DFT results

crystal  system  theory  remark  lower limit of log10 r_uptake(Cu(111)) − log10 r_uptake(Al2O3) at 150 °C  lower limit of log10 r_uptake(Cu(111)) − log10 r_uptake(Al2O3) at 250 °C  lower limit of log10 r_uptake(Cu(111)) − log10 r_uptake(Al2O3) at 350 °C  orders of magnitude by which uptake on Cu(111) is faster than on Al2O3 at 150 °C, upper limit  orders of magnitude by which uptake on Cu(111) is faster than on Al2O3 at 250 °C, upper limit  orders of magnitude by which uptake on Cu(111) is faster than on Al2O3 at 350 °C, upper limit
clean Cu(111) compared with amorphous Al2O3 with an OH density of 7.2 nm⁻²  initial uptake of dichlorobis(cyclopentadienyl)hafnium with no inhibitor, p_precursor = 10 Pa  transition-state theory on rev-vdW-DF2//r2SCAN+rVV10 (no better than guessing on published processes)  this method missed its lab check on sticking probabilities; first steps on ideal surfaces, not a film's selectivity; one patch of a glass that a learned potential made; the limits are for a further step that takes 1 s or no time; the slab has a lower form; this approach missed its lab check on selectivity; uptake on Cu(111) may be too high  -10.2  -10.7  -9.8  -3.3  -3.7  -3.8